DFT results

FeVC (P3m1), 8 GPa | AM05 | density of states within about 0.2 eV of the Fermi level 1.034 states/eV per atom | mean Fermi velocity 2.303 10⁵ m/s | spin polarisation near the Fermi level -5.52 % | largest spin moment on one atom 0.527 μB